According to r2SCAN+rVV10, a cubic CoSi2(111)/rhombohedral YOF(0001) stack (remark: this method failed a lab check: work of separation) has a work of separation of 0.44 J/m².